Simulation summary

1. CuB2S4O16 (No. 2): r²SCAN Cu-projected ⟨ωph⟩ 194 cm^-1, B-projected ⟨ωph⟩ 816 cm^-1, S-projected ⟨ωph⟩ 688 cm^-1, O-projected ⟨ωph⟩ 552 cm^-1
2. SrRuIrO6 (No. 149): r²SCAN Sr-projected ⟨ωph⟩ 117 cm^-1, Ru-projected ⟨ωph⟩ 260 cm^-1, Ir-projected ⟨ωph⟩ 189 cm^-1, O-projected ⟨ωph⟩ 437 cm^-1
3. SrLaAuTe3 (No. 62): r²SCAN+rVV10 Sr-projected ⟨ωph⟩ 90 cm^-1, La-projected ⟨ωph⟩ 102 cm^-1, Au-projected ⟨ωph⟩ 50 cm^-1, Te-projected ⟨ωph⟩ 98 cm^-1
4. YbCdPb (No. 189): r²SCAN Yb-projected ⟨ωph⟩ 67 cm^-1, Cd-projected ⟨ωph⟩ 84 cm^-1, Pb-projected ⟨ωph⟩ 77 cm^-1
5. BaMnO2Br (No. 63): r²SCAN+U Ba-projected ⟨ωph⟩ 97 cm^-1, Mn-projected ⟨ωph⟩ 271 cm^-1, O-projected ⟨ωph⟩ 420 cm^-1, Br-projected ⟨ωph⟩ 84 cm^-1
6. MoN2 (No. 187): r²SCAN Mo-projected ⟨ωph⟩ 308 cm^-1, N-projected ⟨ωph⟩ 660 cm^-1
7. MgSn2Se4 (No. 12): r²SCAN+rVV10 Mg-projected ⟨ωph⟩ 193 cm^-1, Sn-projected ⟨ωph⟩ 90 cm^-1, Se-projected ⟨ωph⟩ 127 cm^-1
8. CuMgVO4 (No. 63): r²SCAN Cu-projected ⟨ωph⟩ 106 cm^-1, Mg-projected ⟨ωph⟩ 293 cm^-1, V-projected ⟨ωph⟩ 394 cm^-1, O-projected ⟨ωph⟩ 440 cm^-1
9. Y2Si2O7 (No. 62): r²SCAN Y-projected ⟨ωph⟩ 183 cm^-1, Si-projected ⟨ωph⟩ 594 cm^-1, O-projected ⟨ωph⟩ 488 cm^-1
10. Zr3N4 (Fd-3m): r²SCAN Zr-projected ⟨ωph⟩ 202 cm^-1, N-projected ⟨ωph⟩ 478 cm^-1
11. La3AgSnS7 (P63): r²SCAN Ag-projected ⟨ωph⟩ 100 cm^-1, La-projected ⟨ωph⟩ 102 cm^-1, Sn-projected ⟨ωph⟩ 149 cm^-1, S-projected ⟨ωph⟩ 225 cm^-1
12. SrVSeO6 (No. 163): r²SCAN Sr-projected ⟨ωph⟩ 123 cm^-1, V-projected ⟨ωph⟩ 323 cm^-1, Se-projected ⟨ωph⟩ 299 cm^-1, O-projected ⟨ωph⟩ 454 cm^-1
13. Y2O3 (No. 167): r²SCAN Y-projected ⟨ωph⟩ 194 cm^-1, O-projected ⟨ωph⟩ 389 cm^-1
14. Zn3CrN4 (Pmn21): r²SCAN Zn-projected ⟨ωph⟩ 175 cm^-1, Cr-projected ⟨ωph⟩ 400 cm^-1, N-projected ⟨ωph⟩ 540 cm^-1
15. K6SnBr8 (No. 148): r²SCAN+rVV10 K-projected ⟨ωph⟩ 106 cm^-1, Sn-projected ⟨ωph⟩ 89 cm^-1, Br-projected ⟨ωph⟩ 78 cm^-1
16. cubic Laves phase TiCo2: r²SCAN Ti-projected ⟨ωph⟩ 174 cm^-1, Co-projected ⟨ωph⟩ 214 cm^-1
17. LiTiO(AsO4) (Pnma): r²SCAN Li-projected ⟨ωph⟩ 301 cm^-1, Ti-projected ⟨ωph⟩ 337 cm^-1, As-projected ⟨ωph⟩ 338 cm^-1, O-projected ⟨ωph⟩ 460 cm^-1
18. RbBaPO4 (Pnma): r²SCAN Rb-projected ⟨ωph⟩ 98 cm^-1, Ba-projected ⟨ωph⟩ 100 cm^-1, P-projected ⟨ωph⟩ 631 cm^-1, O-projected ⟨ωph⟩ 461 cm^-1
19. La8O8Te3Se (No. 123): r²SCAN La-projected ⟨ωph⟩ 133 cm^-1, O-projected ⟨ωph⟩ 368 cm^-1, Te-projected ⟨ωph⟩ 83 cm^-1, Se-projected ⟨ωph⟩ 88 cm^-1
20. Sr3Bi2Te2S4 (No. 166): r²SCAN+rVV10 Sr-projected ⟨ωph⟩ 121 cm^-1, Bi-projected ⟨ωph⟩ 73 cm^-1, Te-projected ⟨ωph⟩ 100 cm^-1, S-projected ⟨ωph⟩ 191 cm^-1
21. BaCu2F7 (No. 15): r²SCAN first moment of the normalized phonon density of states 251 cm^-1, Debye temperature from the mean phonon frequency 481 K, max. phononic bandgap width 36 cm^-1, energy of zero-point lattice vibrations 46.7 meV per atom, constant-volume specific heat capacity at 298 K 0.545 J/g·K
22. In3PS3 (Pmn21): r²SCAN+rVV10 In-projected ⟨ωph⟩ 122 cm^-1, P-projected ⟨ωph⟩ 304 cm^-1, S-projected ⟨ωph⟩ 235 cm^-1
23. rock-salt YSb: r²SCAN+rVV10 Y-projected ⟨ωph⟩ 134 cm^-1, Sb-projected ⟨ωph⟩ 119 cm^-1
24. CaN2 (No. 139): r²SCAN first moment of the normalized phonon density of states 369 cm^-1, Debye temperature from the mean phonon frequency 708 K, max. phononic bandgap width 972 cm^-1, energy of zero-point lattice vibrations 68.6 meV per atom, constant-volume specific heat capacity at 298 K 0.876 J/g·K